Calculated properties

zinc oxide (ZnO), Li_i, charge +1, atom: Li with 3 O at 1.92 Å and 6 Zn at 2.40 to 2.48 Å, part of the defect / PBEsol ΔSCF on r²SCAN geometries (remark: such values missed their lab check, which had only other elements) / Li 1s core-level shift with respect to Li_Zn in the -1 charge state 2.38 eV